First-principles data

According to HSE06 on r2SCAN geometries, an O atom (bonded to 1 In and 4 Zn; 3.04 Å from the defect) at an O vacancy (charge +2; the missing O was bonded to 1 In and 3 Zn; nearest metals Zn at 2.0 Å, Zn at 2.3 Å, In at 2.6 Å, Zn at 2.7 Å and Zn at 3.3 Å) in amorphous In-Zn oxide (In:Zn = 1:3) (remark: such values missed their lab check; a learned potential made the glass) has a ¹⁷O quadrupole coupling constant (C_Q) of 1.16 MHz.
According to r2SCAN, the W-H pair (W on Cu's site and interstitial H) in Cu [Fm-3m] (108-site supercell, 1.88 Å apart, sharing 4 host neighbours, H beside 5 Cu) (remark: not checked against measurements) has a binding energy Eb (positive values indicate an attractive interaction) of 0.142 eV.
According to LAK on r2SCAN geometries, a Zn atom (bonded to 4 O; 1.72 Å from the defect) at an O vacancy (charge 0; the missing O was bonded to 1 In, 1 Ga and 2 Zn; nearest metals Zn at 1.4 Å, Zn at 1.7 Å, In at 2.3 Å, Ga at 2.7 Å and Ga at 3.1 Å) in a-InGaZnO₄ cooled at a rate of 3 × 10¹² K/s (remark: such values missed their lab check; a learned potential made the glass; includes a lasting rearrangement of the glass) has a C_Q(⁶⁷Zn) of 15.7 MHz.
At the HISS level, near-interface oxygen vacancy in a-HfO₂/a-InGaZn₄O₇ (in the amorphous InGaZn₄O₇, 0.6 Å away from interface 1) (remark: one site in one model; a metastable level in HSE06; the glass itself may hold the carrier; the same calculation in HSE06 missed its lab check) shows a (+1/0) charge transition level above the VBM of amorphous InGaZn₄O₇ of 3.15 eV.
At the r2SCAN+rVV10 level, a C atom (bonded to 3 C and Pt) of intact adsorbed Pt(MeCp)Me3 on bare Ru(0001) (coverage 0.99 per nm²) (remark: partly dissociated, with a bond stretched by over 18%; at best metastable, as a reacted form is lower) shows a minimum bond distance r_min(C–C) of 1.43 Å, a d_max(C–C) of 1.49 Å, a C-Pt bond distance of 2.35 Å and a perpendicular height above the outermost heavy atom of the adsorbate-free substrate of 3.0 Å.
According to rev-vdW-DF2//r2SCAN+rVV10, the reaction Hf(NMe2)4 → Hf(NMe2)3* + NMe2* (Hf(NMe2)4 = tetrakis(dimethylamido)hafnium) at a full inhibitor layer of aniline (bound by aniline → C6H6N* + ½ H2; 2.6 per nm²) on pristine Mo(110) (A = 1.54 nm² per cell) (remark: not checked against measurements; from a constrained structure, not a true saddle) has an apparent barrier (transition state vs. separated reactants) of 2.55 eV, a reaction barrier from the adsorbed state of 3.31 eV and an increase in TS energy caused by the inhibitor, relative to the uninhibited surface, each at its best site of 5.30 eV.
At the transition-state theory on HSE06-D3(BJ)//r2SCAN+rVV10 level, the reaction Mo(CO)6 → Mo(CO)5* + CO on amorphous MoO₃ with an OH density of 4.1 nm⁻², as a model of native Mo oxide (10 Pa gas pressure, 1.46 nm² cell) (remark: r2SCAN+rVV10 missed its lab check on sticking probabilities; from a constrained structure, not a true saddle; one patch of a glass that a learned potential made; with estimated vibrations) shows an Arrhenius activation energy Ea with the adsorbed state as initial state, T = 250 °C of 1.50 eV, a log10 of the first-order rate constant for reaction of the adsorbed species, in s⁻¹, at 250 °C of -1.7 and a log10 of the fraction of impinging molecules that react at 250 °C of -13.2.
At the rev-vdW-DF2 on r2SCAN+rVV10 geometries level, one Pd atom on free-standing monolayer 1T-SnS2 with one S vacancy in the upper face (remark: not checked against measurements; from below, a trap on the path costs more to leave) shows an Ea for penetration of the sheet from above, from the landing site of 1.32 eV and an energy barrier for penetration through the sheet from below, measured from the landing site of 1.35 eV.
At the rev-vdW-DF2 level, cyclo[C(CH2CH3)(SiI)CHCHCHCH] adsorbed on Ni/Si-terminated NiSi(111) shows a closest Si(ads)–Ni(surf) contact of 2.25 Å, a shortest Si_ads–Si_surf distance of 2.40 Å, a closest C(ads)–Si(surf) contact of 1.91 Å, a closest C(ads)–Ni(surf) contact of 2.09 Å, a maximum C-C bond length within the adsorbate of 1.56 Å and a C–Si bond length in the adsorbate of 1.96 Å.
According to rev-vdW-DF2//r2SCAN+rVV10, the reaction Mo(cht)(CO)3 → Mo(cht)(CO)2* + CO (Mo(cht)(CO)3 = tricarbonyl(cycloheptatriene)molybdenum) at a full inhibitor layer of ethanol (bound by EtOH + OH* → C2H5O* + H2O; 5.4 per nm²) on amorphous Al2O3 with 7.2 OH per nm² (1.11 nm² cell) (remark: not checked against measurements; from a constrained structure, not a true saddle; one patch of a glass that a learned potential made; the slab has a lower form) has an apparent barrier (transition state vs. separated reactants) of 5.04 eV, a reaction barrier from the adsorbed state of 5.59 eV and an increase in TS energy caused by the inhibitor, relative to the uninhibited surface, each at its best site of 4.61 eV.
At the optB88-vdW//r2SCAN+rVV10 level, an inhibitor layer of ethanethiol (bound by EtSH → C2H5S* + ½ H2) on bare W(110) (1.48 nm² cell) (remark: r2SCAN+rVV10 missed its lab check on layers' densities and losses) shows a reaction energy per added molecule from 4.7 to 5.4 per nm² of -1.84 eV.
At the ωB97M-V//r2SCAN+rVV10 level, the reaction O-H* + MoO2Cl2 → O-MoOCl2(OH)* on hydroxylated ZrO₂(1̄11) in the monoclinic phase, with 4.5 bridging OH/nm² (A = 1.33 nm² per cell) (remark: r2SCAN+rVV10 missed its lab check on barriers) shows an apparent barrier (transition state vs. separated reactants) of -1.23 eV.